the reaction MoBr3* → MoBr2* + Br* on Si-terminated Mo3Si(110)
functional: r²SCAN+rVV10//rev-vdW-DF2
remark: this method puts whole depositions too far uphill
surface reaction energy ΔE, each adsorbate in its own cell: 0.03 eV

decomposition of surface-bound RuO(CH2CHCHCH2) to surface-bound Ru(CH2CHCHCH2) and oxygen adatom on Ru(0001)
functional: r²SCAN+rVV10//rev-vdW-DF2
remark: this method puts whole depositions too far uphill
surface reaction energy ΔE, each adsorbate in its own cell: -0.33 eV

surface reaction between Al(CH3)3Cl* and Rh(CO)2* giving Al(CH3)2Cl* and Rh(CH3)(CO)2* on rhodium (211)
functional: r²SCAN+rVV10//rev-vdW-DF2
remark: this method puts whole depositions too far uphill; a pose with a barely broken bond is lower; the slab's lower magnetic state isn't used
surface reaction energy ΔE, each adsorbate in its own cell: -1.43 eV

*SiBrI2 → *SiI2 + *Br on C54-TiSi2(111) (Si-terminated)
functional: RPBE//rev-vdW-DF2
remark: not checked against measurements
surface reaction energy ΔE, each adsorbate in its own cell: -0.10 eV

clean (100)-oriented TiN surface, reaction [C4H9S]* + ZrCl4 → Cl* + [C4H9S]ZrCl3 at a full inhibitor layer of butanethiol (bound by BuSH → C4H9S* + ½ H2; 5.6 per nm²), 1.78 nm² of surface per supercell
functional: optB88-vdW//r²SCAN+rVV10
remark: not checked against measurements; other bonds change too; the reference layer relaxed to a lower form
overall reaction energy, separated reactants to separated products: 1.82 eV

reaction Ti(N(CH3)2)2Cl2* → Ti(CH3NCH2)(N(CH3)2)Cl2* + H* on Al-terminated Al3Ti(110)
functional: optB88-vdW//rev-vdW-DF2
remark: this method puts whole depositions too far uphill
surface reaction energy ΔE, each adsorbate in its own cell: 0.50 eV

IrCl2(ads) → IrCl(ads) + Cl(ads) on Si-terminated IrSi(011) (axes b < a < c)
functional: RPBE//rev-vdW-DF2
remark: this method puts whole depositions too far uphill
surface reaction energy ΔE, each adsorbate in its own cell: -0.64 eV

amorphous SiO2 with 4.1 OH per 100 Å² of surface, reaction O-H* + MoCp2H2 → O-MoH2(C5H5)* + CpH (MoCp2H2 = bis(cyclopentadienyl)dihydridomolybdenum), 1.45 nm² of surface per supercell
functional: HSE06-D3(BJ)//r²SCAN+rVV10
remark: not checked against measurements; one patch of a glass that a learned potential made; the reference surface relaxed to a lower form; the slab has a lower form
reaction energy from the separated reactants to the adsorbed products: -0.40 eV
overall reaction energy, separated reactants to separated products: 1.17 eV
reaction energy for desorption of the gaseous product: 1.57 eV